{"compound": "MoBr6", "space_group": "R-3", "system": "at 8 GPa", "method": "MGGAC", "remark": "doubtful: so small a gap may close between the k-points", "computed band gap [eV]": 0.06}
{"compound": "Sr3N2", "space_group": "C2/m", "method": "HSE06", "computed band gap [eV]": 1.59}